{"compound": "Li4ZnN2", "space_group": "R-3m", "system": "neutral Li-on-Zn antisite, 28-atom cell", "method": "DD-PBE0", "remark": "doubtful", "net spin moment of the cell [μB]": 0.500, "largest spin moment on one atom [μB]": 0.125}
{"compound": "AgHgSI", "space_group": "Pmma, No. 51", "method": "MS2", "remark": "doubtful: it includes the strain energy of another functional's geometry", "energy of formation [eV/atom]": -0.2}
{"compound": "Sc-Rh-Pt-Zn compound Sc4RhPt2Zn", "space_group": "R-3m, No. 166", "method": "GGA-PBEsol", "lowest optical phonon at the zone centre (negative if imaginary) [cm⁻¹]": 62.56}
{"compound": "Sc-Ag-Sn compound Sc6Ag5Sn", "space_group": "Immm, No. 71", "system": "(0 0 1)-oriented surface, slab thickness = 7.2 Å", "method": "r²SCAN", "density of states within about 0.2 eV of the Fermi level [states/eV per atom]": 1.008}
{"compound": "Pt-Cu-Al compound Pt3CuAl6", "space_group": "P3m1, No. 156", "method": "r²SCAN", "volume [Å³/atom]": 16}
{"compound": "MgHgSe2", "space_group": "C2/c", "method": "mTASK", "calculated band gap [eV]": 2.4}
{"compound": "Ti4InSnC2", "space_group": "P-6m2", "method": "HSE12s", "density of states within about 0.2 eV of the Fermi level [states/eV per atom]": 0.303}
{"compound": "tin germanide (SnGe2)", "space_group": "I-4m2, No. 119", "system": "(1 0 0)-oriented surface, 6.3 Å film with H-terminated surfaces", "method": "r²SCAN", "distance between the film's outermost nuclei other than H [Å]": 4.243, "shortest distance between two atoms other than H [Å]": 2.438}